First-principles data

1. samarium-doped HfO2, monoclinic P21/c polymorph, 12.5% cation-site substitution, 3.12% of O sites vacant as compensation, σ = 0, single SQS configuration, Hf28Sm4O62: r2SCAN+rVV10 effective coordination number of Sm 6.7, mean bond length of Sm 2.329 Å, effective coordination number of Hf 6.5, mean bond length of Hf 2.122 Å, effective coordination number of O 3.3, mean bond length of O 2.136 Å